{"compound": "tetragonal plumbous oxide", "system": "+2% uniaxial strain along [110], other dimensions held", "method": "rVV10", "strain-induced change in total energy [meV atom⁻¹]": 3.023, "uniaxial stress (tension positive) [GPa]": 2.290}
{"compound": "ScU3Cu8Si8", "space_group": "I4mm", "system": "+4.5% biaxial strain in the (001) plane, other dimensions held", "method": "MACE-MPA-0 (machine-learned potential)", "strain-induced change in total energy [meV atom⁻¹]": 46.76, "mean in-plane stress σ_∥ (positive = tensile) [GPa]": 9.546}
{"compound": "La₆TiNbBi₁₀", "space_group": "P-31m", "system": "+0.5% biaxial strain in the (0001) plane", "method": "PBEsol", "remark": "doubtful", "strain-induced change in total energy [meV atom⁻¹]": 0.311}
{"compound": "LaAgSeSO₈", "space_group": "P3m1", "system": "+2.4% biaxial strain in the (0001) plane, other dimensions held", "method": "r2SCAN", "strain-induced change in total energy [meV atom⁻¹]": 6.490, "mean in-plane stress σ_∥ (positive = tensile) [GPa]": 2.978}
{"compound": "tetragonal calcium titanium trioxide", "system": "+1.6% uniaxial strain along [100]", "method": "PBEsol", "strain-induced change in total energy [meV atom⁻¹]": 1.959, "uniaxial stress (tension positive) [GPa]": 3.783}
{"compound": "V3Co", "space_group": "Pm-3n", "system": "+3% uniaxial strain along [110], other dimensions held", "method": "PET-OMat-S (machine-learned potential)", "strain-induced change in total energy [meV atom⁻¹]": 10.80, "uniaxial stress (tension positive) [GPa]": 9.071}
{"compound": "HfCuPb", "space_group": "Pnma", "system": "+2% biaxial strain in the (100) plane", "method": "MACE-MPA-0 (machine-learned potential)", "remark": "doubtful: it relaxed to a cell whose proportions differ from the given one's by over 8%", "strain-induced change in total energy [meV atom⁻¹]": 6.725, "mean in-plane stress σ_∥ (positive = tensile) [GPa]": 2.537}
{"compound": "Ba2HfGeO6", "space_group": "P4/mmm", "system": "+2% uniaxial strain along [100]", "method": "PET-OMat-S (machine-learned potential)", "strain-induced change in total energy [meV atom⁻¹]": 3.745, "uniaxial stress (tension positive) [GPa]": 4.262}
{"compound": "ordered Cd₀.₇₅Hg₀.₂₅S", "space_group": "R3m", "system": "+3% biaxial strain in the (11-20) plane", "method": "SevenNet-0 (machine-learned potential)", "strain-induced change in total energy [meV atom⁻¹]": 10.34, "mean in-plane stress σ_∥ (positive = tensile) [GPa]": 2.206}
{"compound": "stannite Cu2ZnSiTe4", "space_group": "I-42m", "system": "+1.5% biaxial strain in the (110) plane", "method": "PBEsol", "strain-induced change in total energy [meV atom⁻¹]": 3.778, "mean in-plane stress σ_∥ (positive = tensile) [GPa]": 1.560}
{"compound": "BaCaCdSb₂", "space_group": "Cmc2₁", "system": "+3% uniaxial strain along [100]", "method": "PET-OMAD-S (machine-learned potential)", "strain-induced change in total energy [meV atom⁻¹]": 5.012, "uniaxial stress (tension positive) [GPa]": 1.674}
{"compound": "Ca₃Mg₂Au₂P₄", "space_group": "P-3m1", "system": "+1.2% shear strain between [0001] and [1-100]", "method": "r2SCAN", "strain-induced change in total energy [meV atom⁻¹]": 0.353, "tangential stress [GPa]": 0.443}
{"compound": "caesium uranyl chloride (Cs₂UO₂Cl₄)", "space_group": "C2/m", "system": "+2.25% biaxial strain in the (001) plane, other dimensions held", "method": "r2SCAN+D4", "strain-induced change in total energy [meV atom⁻¹]": 3.132, "mean in-plane stress σ_∥ (positive = tensile) [GPa]": 0.715}
{"compound": "LiYBr4", "space_group": "P2/m", "system": "+1% uniaxial strain along [010]", "method": "rev-vdW-DF2", "strain-induced change in total energy [meV atom⁻¹]": 0.351, "uniaxial stress (tension positive) [GPa]": 0.399}
{"compound": "CaLaIrZn", "space_group": "Amm2", "system": "-2.25% uniaxial strain along [001]", "method": "PET-OMat-S (machine-learned potential)", "strain-induced change in total energy [meV atom⁻¹]": 2.176, "uniaxial stress (tension positive) [GPa]": -1.290}
{"compound": "Mn₄Co₈SnPb₃", "space_group": "Pm-3m", "system": "+1.6% uniaxial strain along [001], other dimensions held", "method": "MACE-MPA-0 (machine-learned potential)", "strain-induced change in total energy [meV atom⁻¹]": 2.235, "uniaxial stress (tension positive) [GPa]": 3.091}
{"compound": "hexagonal lanthanum sesquioxide", "space_group": "P-3m1", "system": "+4.5% shear strain between [1-100] and [0001]", "method": "r2SCAN+SOC", "strain-induced change in total energy [meV atom⁻¹]": 6.768, "tangential stress [GPa]": 2.943}
{"compound": "CuMoFe₂Pt₄", "space_group": "P4/mmm", "system": "-0.75% biaxial strain in the (001) plane", "method": "CHGNet 0.3.0 (machine-learned potential)", "strain-induced change in total energy [meV atom⁻¹]": 0.351, "mean in-plane stress σ_∥ (positive = tensile) [GPa]": -0.568}
{"compound": "Ir7RhNi2", "space_group": "P3m1", "system": "-1.5% uniaxial strain along [0001]", "method": "r2SCAN", "strain-induced change in total energy [meV atom⁻¹]": 3.696, "uniaxial stress (tension positive) [GPa]": -6.346}
{"compound": "ZnTl3AsSe4", "space_group": "P1", "system": "+0.5% biaxial strain in the (001) plane", "method": "CHGNet 0.3.0 (machine-learned potential)", "remark": "doubtful: it relaxed to a cell whose proportions differ from the given one's by over 8%", "strain-induced change in total energy [meV atom⁻¹]": -0.001, "mean in-plane stress σ_∥ (positive = tensile) [GPa]": 0.052}
{"compound": "columbium (Nb)", "system": "+3.6% shear strain between [110] and [001]", "method": "PET-OMat-S (machine-learned potential)", "strain-induced change in total energy [meV atom⁻¹]": -0.433, "tangential stress [GPa]": -0.135}
{"compound": "YTi₂N₃", "space_group": "I4/mmm", "system": "-1% biaxial strain in the (001) plane", "method": "TM", "strain-induced change in total energy [meV atom⁻¹]": 4.267, "mean in-plane stress σ_∥ (positive = tensile) [GPa]": -5.578}
{"compound": "LaY2ScP4", "space_group": "Imma", "system": "-2.25% biaxial strain in the (001) plane", "method": "SOGGA11", "strain-induced change in total energy [meV atom⁻¹]": 13.24, "mean in-plane stress σ_∥ (positive = tensile) [GPa]": -3.961}
{"compound": "tantalum monophosphide (TaP)", "space_group": "I4₁md", "system": "-1% uniaxial strain along [001]", "method": "LDA", "strain-induced change in total energy [meV atom⁻¹]": 1.265, "uniaxial stress (tension positive) [GPa]": -2.413}